Simulation summary

| Formula | Space group | Case | Theory | Remark | Result |
|---|---|---|---|---|---|
| Sn3AsTe2 | C2/m | (001)-oriented surface, 13.1-Å-thick slab | DFT (r2SCAN) | - | average nearest-neighbor distance 2.941 Å; geometric slab thickness excluding atomic radii 11.57 Å; minimum distance between any two atoms 2.765 Å |
| Sr2Ta2O7 | C2/m | (110)-oriented surface, 16.7-Å-thick slab | hybrid DFT (HSE06) | - | average nearest-neighbor distance 1.959 Å; geometric slab thickness excluding atomic radii 15.64 Å; minimum distance between any two atoms 1.818 Å |
| Ti2VO4 | Fdd2 | (100)-oriented surface, 9.5-Å-thick slab | DFT (PBEsol) | - | average nearest-neighbor distance 1.945 Å; geometric slab thickness excluding atomic radii 8.531 Å; minimum distance between any two atoms 1.853 Å |
| Sc2TiAs3 | I4/mmm | (110)-oriented surface, 5.3-Å-thick slab | DFT (r2SCAN) | - | average nearest-neighbor distance 2.623 Å; geometric slab thickness excluding atomic radii 3.017 Å; minimum distance between any two atoms 2.530 Å |
| Mg5Y | - | (101) film, about 13 Å thick ({301} on the underlying tetragonal axes), with Cd for the outermost Mg | DFT (PBEsol) | - | average nearest-neighbor distance 3.038 Å; separation of the outermost nuclei along the surface normal 11.63 Å; nearest-neighbor distance between a substituted site and the rest of the film 2.880 Å |
| La4Zn3Ga | R-3m | (11-20)-oriented surface, 13.1-Å-thick slab | DFT (r2SCAN) | - | average nearest-neighbor distance 3.166 Å; minimum distance between any two atoms 3.138 Å |
| Sn4SeTe3 | P2/c | (110)-oriented surface, 11.1-Å-thick slab | DFT (PBEsol) | - | average nearest-neighbor distance 2.914 Å; geometric slab thickness excluding atomic radii 9.842 Å; minimum distance between any two atoms 2.750 Å |
| Ti2TaNb3 | P-1 | (010) surface, 16.0 Å film | DFT (r2SCAN) | - | average nearest-neighbor distance 2.730 Å; geometric slab thickness excluding atomic radii 14.51 Å; minimum distance between any two atoms 2.603 Å |
| LaAu2ZnAl | - | thin (100)-oriented layer, ca. 8 Å thick, outermost aluminum exchanged for germanium | DFT (PBEsol) | - | average nearest-neighbor distance 2.636 Å; separation of the outermost nuclei along the surface normal 6.509 Å; nearest-neighbor distance between a substituted site and the rest of the film 2.476 Å |
| B19 TiPt | - | (110)-oriented surface, 5.9-Å-thick slab | DFT (r2SCAN) | - | average nearest-neighbor distance 2.565 Å; geometric slab thickness excluding atomic radii 4.537 Å; minimum distance between any two atoms 2.487 Å |
| CsScMnBr6 | P312 | (11-20)-oriented surface, 6.8-Å-thick slab | hybrid DFT (HSE06) | - | average nearest-neighbor distance 2.621 Å; geometric slab thickness excluding atomic radii 6.968 Å; minimum distance between any two atoms 2.418 Å |
| YScPd | P-62m | (10-10)-oriented surface, 18.3-Å-thick slab | DFT (r2SCAN) | - | average nearest-neighbor distance 2.737 Å; geometric slab thickness excluding atomic radii 17.11 Å; minimum distance between any two atoms 2.524 Å |
| VNi5 | Cmmm | (100) surface, 3.5 Å film | DFT (r2SCAN) | - | average nearest-neighbor distance 2.339 Å; geometric slab thickness excluding atomic radii 1.926 Å; minimum distance between any two atoms 2.321 Å |
| HfNiP | P63/mmc | (11-20)-oriented surface, 5.5-Å-thick slab | DFT (r2SCAN) | - | average nearest-neighbor distance 2.344 Å; geometric slab thickness excluding atomic radii 4.074 Å; minimum distance between any two atoms 2.145 Å |
| GaAl2B2N5 | Imm2 | (010)-oriented surface, 7.1-Å-thick slab | hybrid DFT (HSE06) | - | average nearest-neighbor distance 1.659 Å; geometric slab thickness excluding atomic radii 5.355 Å; minimum distance between any two atoms 1.546 Å |
| ThSe | - | (110) film, about 10 Å thick, with La for the outermost Th | DFT (PBEsol) | - | average nearest-neighbor distance 3.091 Å; separation of the outermost nuclei along the surface normal 7.614 Å; nearest-neighbor distance between a substituted site and the rest of the film 3.086 Å |
| ZrPtCuAl | F-43m | (110)-oriented surface, 8.9-Å-thick slab | DFT (r2SCAN) | - | average nearest-neighbor distance 2.616 Å; geometric slab thickness excluding atomic radii 7.069 Å; minimum distance between any two atoms 2.547 Å |
| LaSb2 | P4/nmm | (100)-oriented surface, 9.0-Å-thick slab | DFT (PBEsol) | - | average nearest-neighbor distance 3.144 Å; geometric slab thickness excluding atomic radii 7.180 Å; minimum distance between any two atoms 2.997 Å |
| V2PtSi2 | P4/mbm | (100)-oriented surface, 9.3-Å-thick slab | DFT (r2SCAN) | - | average nearest-neighbor distance 2.375 Å; geometric slab thickness excluding atomic radii 8.281 Å; minimum distance between any two atoms 2.299 Å |
| V4AuSiC2 | P-6m2 | (11-20)-oriented surface, 7.3-Å-thick slab | DFT (r2SCAN) | - | average nearest-neighbor distance 2.116 Å; geometric slab thickness excluding atomic radii 6.108 Å; minimum distance between any two atoms 1.882 Å |
| MgRuAs | P-62m | (10-10) surface, 11.6 Å film | DFT (r2SCAN) | - | average nearest-neighbor distance 2.543 Å; geometric slab thickness excluding atomic radii 10.30 Å; minimum distance between any two atoms 2.420 Å |
| ZrAu2 | I4/mmm | (110)-oriented surface, 12.5-Å-thick slab | DFT (r2SCAN) | - | average nearest-neighbor distance 2.892 Å; geometric slab thickness excluding atomic radii 10.12 Å; minimum distance between any two atoms 2.871 Å |
| Nb3Ga2C | P4132 | (001)-oriented surface, 5.3-Å-thick slab | DFT (r2SCAN) | - | average nearest-neighbor distance 2.268 Å; geometric slab thickness excluding atomic radii 4.498 Å; minimum distance between any two atoms 1.986 Å |
| Ni2AgSi | P4/mmm | (110)-oriented surface, 5.8-Å-thick slab | DFT (r2SCAN) | - | average nearest-neighbor distance 2.395 Å; geometric slab thickness excluding atomic radii 3.991 Å; minimum distance between any two atoms 2.222 Å |
| IrO2 | - | thin (100)-oriented layer, ca. 9 Å thick, outermost oxygen exchanged for sulfur | DFT (PBEsol) | - | average nearest-neighbor distance 1.997 Å; separation of the outermost nuclei along the surface normal 9.505 Å; nearest-neighbor distance between a substituted site and the rest of the film 2.163 Å |
| Hf3IrAu2Al3 | P-62m | (10-10)-oriented surface, 17.3-Å-thick slab | DFT (r2SCAN) | - | average nearest-neighbor distance 2.617 Å; geometric slab thickness excluding atomic radii 15.92 Å; minimum distance between any two atoms 2.526 Å |
| Ag2CdSiS3Te | Cm | (010)-oriented surface, 11.8-Å-thick slab | hybrid DFT (HSE06) | - | average nearest-neighbor distance 2.326 Å; geometric slab thickness excluding atomic radii 11.59 Å; minimum distance between any two atoms 2.064 Å |
| Ti2MoGe6 | C222 | (001)-oriented surface, 20.1-Å-thick slab | DFT (r2SCAN) | - | average nearest-neighbor distance 2.609 Å; geometric slab thickness excluding atomic radii 18.09 Å; minimum distance between any two atoms 2.569 Å |
| Ba2O | P4/nmm | (100) surface, 12.6 Å film | DFT (r2SCAN) | - | average nearest-neighbor distance 2.478 Å; geometric slab thickness excluding atomic radii 10.40 Å; minimum distance between any two atoms 2.371 Å |
| Hf2Co4Ga3 | C2/m | (001)-oriented surface, 7.8-Å-thick slab | DFT (r2SCAN) | doubtful | average nearest-neighbor distance 2.491 Å; geometric slab thickness excluding atomic radii 6.447 Å; minimum distance between any two atoms 2.430 Å |
| LuSeO3F | P21/m | (100)-oriented surface, 8.5-Å-thick slab | hybrid DFT (HSE06) | - | average nearest-neighbor distance 1.801 Å; geometric slab thickness excluding atomic radii 8.339 Å; minimum distance between any two atoms 1.660 Å |
| LiSrP | P63/mmc | (11-20)-oriented surface, 4.3-Å-thick slab | hybrid DFT (HSE06) | - | average nearest-neighbor distance 2.569 Å; geometric slab thickness excluding atomic radii 2.604 Å; minimum distance between any two atoms 2.354 Å |